First-principles data

Task: estimate the HSE06 hybrid DFT result for a sheet of CdI2.
Answer: calculated bandgap energy 3.53 eV

Task: estimate the PBE+rVV10L result for trigonal WTaS3Se (P3m1, trigonal).
Answer: electronic density of states near the Fermi level (within about 0.2 eV) 0.407 states/eV per atom

Task: estimate the DFT (PBE) result for VO2 (I4/m).
Answer: net magnetization 0.33 μB per atom

Task: estimate the MACE-MPA-0 (machine-learned potential) result for CdHgZn2S4 (P3m1).
Answer: volume per atom 23.3 Å3/atom

Task: estimate the DFT (PBEsol) result for NbVN2 (Pmm2) (remark: without LO-TO splitting).
Answer: highest-frequency Γ mode without LO–TO splitting 632 cm-1

Task: estimate the DFT (PBE) result for monoclinic Ca2Mg4SbBi3 (Cm, monoclinic).
Answer: volume per atom 30.2 Å3/atom

Task: estimate the HSE06@PBE result for monoclinic HfSn2GeAs4 (Cm, monoclinic).
Answer: calculated smallest valence-to-conduction band gap at the same k-point 1.227 eV

Task: estimate the DFT (PBE) result for rhombohedral MnCdSeTe (R3m, rhombohedral) (ferromagnetic order).
Answer: harmonic average of the effective mass of holes over crystal directions 0.138 mₑ and largest atomic spin magnetic moment 4.239 Bohr magnetons